Simulation summary

hydroxylated (101) face of α-cristobalite SiO₂ with 4.9 OH nm⁻² present as single silanols, loss peak (mostly the antisymmetric deformation of CH3 bonded to Si; the lower in wavenumber of 2 such) in the infrared difference spectrum (after less before, reacting groups only, field normal to the surface, 20 cm-1 line width) of the step O-SiMe3* + ZnEt2 → O-ZnEt* + SiMe3Et (earlier: SiMe3(NMe2) binds at O-H and loses NMe2 as HNMe2), simulation cell of 1.6 nm² by r²SCAN+rVV10 (remark: such values missed their lab check in r2SCAN+rVV10; the product may have lower forms) → ν̃_harm 1446 cm⁻¹
HCl(ad) → Cl(ad) + H(ad) on the Al-terminated Al₃Ta(110) slab pre-dosed with 9.3 C per nm², A = 1.4 nm² by RPBE//rev-vdW-DF2 (remark: the layer has a lower arrangement that the search missed; the barrier may be far too high, as the path may not begin at the reactant's lowest pose; the surface itself rearranges; the layer rearranges into a higher form than its reference, and a lower one may exist; the search may have missed a lower arrangement of the layer; may include a further rebuilding of the surface; any barrier to entering the layer is left out) → saddle-point energy with respect to the gaseous reactant 0.47 eV
nickel monosilicide (space group Pnma), added Na atom, occupying a Ni site after displacing its Ni atom by DFT-r2SCAN → net Bader charge of sodium 0.74 e, atomic magnetic moment of sodium 0 μ_B, relaxation volume 23.9 Å3, shortest Na-Si interatomic distance 2.49 Å, shortest Na-Ni interatomic distance 2.53 Å
(2×2) phase of fcc-site O on Ir(111) at 1/4 ML coverage, Br atom (in Br2Si; bonded to Si, and to Ir of the surface) of reacted SiBr4 (split into Br2Si (on Ir and O) and 2 × Br (on Ir)), θ = 0.98 nm⁻² by RPBE ΔSCF on r²SCAN+rVV10 geometries (remark: its lab check passed, but had no case like this; other products may be lower) → Br 3d5/2 core-level binding energy (CLBE, Fermi-level reference, aligned to one measured peak) 69.00 eV
CF2 adsorbed on GaAs(100)-(2×2), ending in As-S pairs, coverage 0.78 per nm², reacted: its C on 1 As and 1 S, inserted into a surface bond, and in the surface 1 As-S bond opened by RPBE-D3//r²SCAN+rVV10 (remark: not checked against measurements; other products may be lower) → reaction energy for chemisorption from the gas, with reaction at the surface (negative = exothermic) -1.67 eV
monoclinic hafnia, Ti(Hf)-C(O) pair, +1 charge state, spin-1/2, at the O site with 3 Hf neighbors at an average distance of 2.08 Å, near-C1 symmetry by PBEsol on HSE06 geometries (remark: this charge is never the stable one) → spin population summed over all C atoms 0.52 electrons, spin population summed over all Hf atoms 0.07 electrons, spin population summed over all O atoms 0.27 electrons, spin population summed over all Ti atoms 0.14 electrons
amorphous In-Zn oxide (In:Zn = 1:5), Zn atom (with a share of the trapped electrons; neighbours O at 1.94, 1.97 and 2.01 Å; nearest metal In at 2.50 Å; 3.86 Å from the defect) at interstitial H (charge -1; as a hydroxyl; nearest metals Zn at 2.5 Å, Zn at 2.6 Å, Zn at 2.6 Å, Zn at 2.7 Å and In at 2.7 Å) by LAK ΔSCF on r²SCAN geometries (remark: not checked against measurements; a learned potential made the glass; it may ionize in a larger cell; metals trap two of the electrons, and in HSE06 such forms are almost never as stable as charge +1; includes a lasting rearrangement of the glass; without the cell's charged background, about 0.2 eV higher per unit of positive charge) → EB(Zn 2p) − ⟨EB(Zn 2p, defect-free film)⟩ -0.21 eV
amorphous indium zinc oxide with an atomic In:Zn ratio of 2:1, In atom (bonded to 5 O and 1 H; to 5 O without the defect; 1.87 Å from the defect) at interstitial H (charge -1; as H on metal; nearest metals In at 1.8 Å, In at 1.9 Å, Zn at 2.6 Å, In at 3.2 Å and Zn at 3.5 Å) by HSE06 on r²SCAN geometries (remark: such values missed their lab check, which had only other elements; a learned potential made the glass; usually not the lowest form at this charge) → ¹¹⁵In quadrupolar coupling constant C_Q 124 MHz
unpassivated germanium (100) in the p(2×2) tilted-dimer structure, surface Ge atom (bonded to H and 3 Ge; 0.7 Å below the adsorbate-free surface's top heavy atom) beside intact adsorbed SiHMe3, θ = 0.78 nm⁻² by r²SCAN ΔSCF on r²SCAN+rVV10 geometries (remark: its lab check passed, but had no case like this; a 3p hole stands in for the 3d one) → Ge 3d5/2 binding energy (referenced to the vacuum level of the adsorbate-free surface, calibrated to one measured line) 34.16 eV, Ge 3d5/2 relative binding energy (substrate line set to zero) 0.36 eV, initial-state Ge 3d5/2 chemical shift referenced to the substrate signal 0.31 eV, Ge 3d5/2 final-state shift vs. the substrate line 0.05 eV
amorphous-phase Zn₂SiO₄, reaction Si-O + NH3 → Si-NH2 + H-O of one molecule with one Si-O bond, for a representative 1.61 Å bond between the Si under attack (bound to 4 O) and the leaving-group O (bound to 1 Si and 2 Zn, at 108° and 143° to the bond) by PBE0-D3(BJ) on r²SCAN+rVV10 geometries (remark: barely checked against measurements; a learned potential made the glass; other bonds change too; probably about 0.2 eV too low, to judge by coupled cluster on molecules; the search is unsure in glasses with a metal; includes the molecule's move from another atom, where it may react more easily; the attacked bond doesn't fully break) → Ea (from the molecule's lowest state next to the bond) 1.74 eV
pristine m-ZrO₂(1̄11), ordered monolayer of the sulfonic acid C10H5F17O3S (R-SO3H → RSO3* + H*, R = 1H,1H,2H,2H-perfluorodecyl, H* on a surface anion) by rev-vdW-DF2 (remark: this kind of calculation missed its lab check) → coverage Γ with the lowest energy per adsorbed molecule (2.25 or 3.38) 2.25 molecules/nm²
HCOOH adsorbed on Si(100)-(2×1), with one F on each dimer atom, coverage 0.85 per nm², intact by r²SCAN+rVV10 (remark: at best metastable, as a reacted form is lower in r2SCAN+rVV10) → energy cost of deforming the surface to its adsorbed geometry 0.05 eV, E_def(adsorbate) 0.04 eV, interaction energy of the strained adsorbate and surface in the distortion/interaction analysis -0.83 eV, nonlocal correlation contribution to the adsorption energy (dispersion) -0.20 eV, ΔZPE_ads 0.05 eV, maximum adsorbate vibrational wavenumber (harmonic approximation) 3576 cm⁻¹
4H-SiC(0001):H (1 H per top Si), etch step (*C)3Si• + CCl4(g) → (*C)3SiCl + CCl3(g) (the dangling bond taking Cl from CCl4), in-plane cell area of 0.98 nm² by HSE06-D3(BJ)//r²SCAN+rVV10 with a CCSD(T) cluster correction (remark: not checked against measurements; on the hexagonally stacked one of this polytype's two terraces) → energy of reaction for infinitely separated reactants and products -2.06 eV, ΔE (separated reactants → adsorbed products) -2.41 eV, desorption energy E_des of the volatile product 0.35 eV
reaction MoCp(CO)2(NO)* → Mo(cyclo[CCHCHCHCH])(CO)2(NO)* + H* on Mo(110) precovered with 9.1 CO per nm², A = 1.75 nm² by harmonic transition-state theory on optB88-vdW//rev-vdW-DF2 (remark: the same calculation in rev-vdW-DF2 missed its lab check on clean surfaces' barriers; an adsorbed state may be short-lived; the barrier may be too high, as the path starts above the reactants' lowest state; the layer rearranges into a higher form than its reference, and a lower one may exist; may be too fast, as any rise to the separated fragments isn't counted) → 200 °C forward rate constant, log10(k/s⁻¹) -17.2, 300 °C forward rate constant, log10(k/s⁻¹) -12.0, 400 °C forward rate constant, log10(k/s⁻¹) -8.3
amorphous indium gallium oxide with an atomic In:Ga ratio of 3:1, In atom (neighbours O at 2.07, 2.09, 2.27 and 2.31 Å; H at 1.80 Å; nearest metal In at 3.09 Å; 1.8 Å from the defect) at interstitial H (charge -1; as H on metal; nearest metals In at 1.8 Å, In at 2.0 Å, Ga at 2.9 Å, In at 3.1 Å and In at 3.3 Å) by HSE06 ΔSCF on r²SCAN geometries (remark: not checked against measurements; a learned potential made the glass; usually not the lowest form at this charge; without the cell's charged background, about 0.2 eV higher per unit of positive charge) → EB(In 3d) − ⟨EB(In 3d, defect-free film)⟩ 0.23 eV
the reaction Al(N(CH3)2)2(Me-amd)* → Al(N(CH3)2)(Me-amd)* + N(CH3)2* on Al/Cu-terminated θ-CuAl2(101), Me-amd: N,N'-dimethylacetamidinate by RPBE//rev-vdW-DF2 (remark: this method puts whole depositions too far uphill) → reaction energy relative to isolated adsorbed species, without coadsorbate interactions -0.83 eV